Simulation summary

According to PBE0-D3(BJ)//ωB97X-D3(BJ), gaseous IO2 (name: iodine dioxide) (remark: not checked against measurements) has a vertical ionization energy of 10.02 eV, an ionization energy (adiabatic) of 10.01 eV, an EA_vert of 2.26 eV, an adiabatic electron affinity of 2.46 eV and an anion VDE of 2.51 eV.

At the B2GP-PLYP-D3(BJ)//ωB97X-D3(BJ) level, gaseous GeCl(OH) (name: chloro(hydroxo)germanium) (remark: not checked against measurements) shows a vertical ionization energy of 10.58 eV, an ionization energy (adiabatic) of 9.96 eV, an EA_vert of 0.46 eV, an adiabatic electron affinity of 0.75 eV and an anion VDE of 0.94 eV.

At the PBE0-D3(BJ)//ωB97X-D3(BJ) level, gaseous RuMe(CO)2 (name: dicarbonyl(methyl)ruthenium) (remark: not checked against measurements) shows a vertical ionization energy of 8.72 eV, an ionization energy (adiabatic) of 7.20 eV, an EA_vert of 1.58 eV, an adiabatic electron affinity of 1.87 eV and an anion VDE of 2.11 eV.

At the PBE0-D3(BJ)//ωB97X-D3(BJ) level, gaseous CrCp2 (name: bis(cyclopentadienyl)chromium) shows a vertical ionization energy of 5.36 eV and an ionization energy (adiabatic) of 5.31 eV.

According to r²SCAN-D4//ωB97X-D3(BJ), gaseous H3PO4 (name: phosphoric acid) (remark: this method's mean absolute error is over its lab check's limit) has a vertical ionization energy of 11.11 eV.

According to ωB97M-V//ωB97X-D3(BJ), gaseous Ir(O)H2 (name: dihydridooxoiridium) (remark: not checked against measurements) has a vertical ionization energy of 9.80 eV, an ionization energy (adiabatic) of 9.16 eV, an EA_vert of 1.97 eV, an adiabatic electron affinity of 2.16 eV and an anion VDE of 2.33 eV.

At the PBE0-D3(BJ)//ωB97X-D3(BJ) level, gaseous MoCpH(CO)3 (name: tricarbonyl(cyclopentadienyl)hydridomolybdenum) (remark: not checked against measurements) shows a vertical ionization energy of 8.00 eV, an ionization energy (adiabatic) of 7.68 eV, an adiabatic electron affinity (anion optimises to a rearranged structure) of 0.48 eV and a VDE of the rearranged anion of 1.81 eV.

At the B2GP-PLYP-D3(BJ)//ωB97X-D3(BJ) level, gaseous GeH3Ph (name: phenylgermane) (remark: not checked against measurements) shows a vertical ionization energy of 9.21 eV and an ionization energy (adiabatic) of 8.97 eV.